crystal & symmetry & method & optical absorption per unit volume of a small spherical particle in water between 400 and 700 nm [μm²/μm³] & optical absorption per unit volume of a small spherical particle in water between 700 and 1350 nm [μm²/μm³] \\
\hline
tetragonal NiPtCu$_{6}$ & P4/mmm & DFT-r2SCAN & 19 & 4.2 \\
hexagonal HoHg$_{3}$ & P6$_{3}$/mmc & DFT-r2SCAN & 20 & 3.1 \\
Ni5S4 & I-42m & DFT-r2SCAN & 30 & 5.7 \\
tetragonal Ti$_{2}$CuGa & P4/mmm & DFT-r2SCAN & 17 & 7.1 \\